When the reaction RuO4 → RuO3* + O* at a full inhibitor layer of 2,2,6,6-tetramethyl-3,5-heptanedione (enol) (bound by Hthd → C11H19O2* + ½ H2; 1.3 per nm²), less one molecule per cell, on bare Cu(111) (1.48 nm² cell) is calculated with r2SCAN+rVV10 (remark: the inhibitors move aside, over an unknown barrier), the transition-state Ru–O distance (reacting atoms) is 2.72 Å, the transition-state Ru–Cu distance (reacting atoms) is 2.59 Å and the transition-state O–Cu distance (reacting atoms) is 1.86 Å.

When the reaction RuO4 → RuO3* + O* at a full inhibitor layer of acetic acid (bound by AcOH → C2H3O2* + ½ H2; 7.6 per nm²), less one molecule per cell, on clean Ru(0001) (1.57 nm² supercell) is calculated with r2SCAN+rVV10, the d_short(Ru-O) of the reacting pairs at the TS is 1.88 Å, the longer active Ru-O distance in the transition state is 2.25 Å and the saddle-point distance dTS between the reacting Ru atoms is 2.73 Å.

When the reaction RuO4 → RuO3* + O* at a full inhibitor layer of butylamine (bound by BuNH2 → C4H10N* + ½ H2; 5.6 per nm²) on clean TiN(100) surface (1.78 nm² supercell) is calculated with r2SCAN+rVV10 (remark: an unconfirmed saddle; other bonds change too; the inhibitors move aside, over an unknown barrier), the transition-state Ru–O distance (reacting atoms) is 2.15 Å, the transition-state Ru–Ti distance (reacting atoms) is 2.75 Å and the transition-state O–Ti distance (reacting atoms) is 1.95 Å.

We ran r2SCAN+rVV10 on the reaction [C2H5O]* + Ru(tmm)(CO)3 → [C2H5O]Ru(tmm)(CO)2* + CO (Ru(tmm)(CO)3 = tricarbonyl(trimethylenemethane)ruthenium) at a full inhibitor layer of ethanol (bound by EtOH → C2H5O* + ½ H2; 4.2 per nm²) on bare Pt(111) (1.67 nm² cell) (remark: an unconfirmed saddle; the reference layer relaxed to a lower form) and found that its transition-state Ru–O distance (reacting atoms) is 2.71 Å and its transition-state Ru–C distance (reacting atoms) is 2.73 Å.

We ran r2SCAN+rVV10 on the reaction Ru(chd)(CO)3 → Ru(chd)(CO)2* + CO (Ru(chd)(CO)3 = tricarbonyl(1,3-cyclohexadiene)ruthenium) at a full inhibitor layer of acetic acid (bound by AcOH + OH* → C2H3O2* + H2O; 3.4 per nm²), less one molecule per cell, on amorphous SiO2 with 4.1 OH per nm² (1.45 nm² cell) (remark: one patch of a glass that a learned potential made; the slab has a lower form) and found that its transition-state Ru–O distance (reacting atoms) is 2.94 Å and its transition-state Ru–C distance (reacting atoms) is 3.23 Å.

We ran r2SCAN+rVV10 on the reaction [C2H3O2]* + Ru(dmbd)(CO)3 → [C2H3O2]Ru(dmbd)(CO)2* + CO (Ru(dmbd)(CO)3 = tricarbonyl(2,3-dimethylbutadiene)ruthenium) at a full inhibitor layer of acetic acid (bound by AcOH + NH2* → C2H3O2* + NH3; 4.3 per nm²), less one molecule per cell, on amorphous Si3N4 with surface densities of 4.3 NH2 and 4.3 NH per nm² (1.16 nm² supercell) (remark: an unconfirmed saddle; one patch of a glass that a learned potential made; the slab has a lower form) and found that its transition-state Ru–O distance (reacting atoms) is 2.68 Å and its transition-state Ru–C distance (reacting atoms) is 2.58 Å.

We ran r2SCAN+rVV10 on the reaction Ru(tmm)(CO)3 → Ru(tmm)(CO)2* + CO (Ru(tmm)(CO)3 = tricarbonyl(trimethylenemethane)ruthenium) at a full inhibitor layer of ethanol (bound by EtOH + OH* → C2H5O* + H2O; 5.9 per nm²), less one molecule per cell, on amorphous HfO2 with 6.7 OH/nm² (1.19 nm² supercell) (remark: one patch of a glass that a learned potential made) and found that its transition-state Ru–O distance (reacting atoms) is 2.92 Å and its transition-state Ru–C distance (reacting atoms) is 2.67 Å.

When the reaction [C5H7O2]* + Ru(tmm)(CO)3 → [C5H7O2]Ru(tmm)(CO)2* + CO (Ru(tmm)(CO)3 = tricarbonyl(trimethylenemethane)ruthenium) at a full inhibitor layer of acetylacetone (enol) (bound by Hacac + OH* → C5H7O2* + H2O; 2.8 per nm²) on Cu2O(100) slab with 5.6 bridge-bonded OH per nm² (native Cu oxide model) (1.43 nm² supercell) is calculated with r2SCAN+rVV10 (remark: an unconfirmed saddle), the transition-state Ru–O distance (reacting atoms) is 2.64 Å and the transition-state Ru–C distance (reacting atoms) is 2.57 Å.

We ran r2SCAN+rVV10 on the reaction [C5H13O2Si]* + Ru(tmm)(CO)3 → [C5H13O2Si]Ru(tmm)(CO)2* + CO (Ru(tmm)(CO)3 = tricarbonyl(trimethylenemethane)ruthenium) at a full inhibitor layer of trimethoxy(propyl)silane (bound by Si(nPr)(OMe)3 + H* → SiC5H13O2* + CH4O; 2.0 per nm²), less one molecule per cell, on amorphous TiO2 with 4.1 OH/nm² (1.46 nm² supercell) (remark: one patch of a glass that a learned potential made) and found that its transition-state Ru–O distance (reacting atoms) is 2.74 Å and its transition-state Ru–C distance (reacting atoms) is 2.76 Å.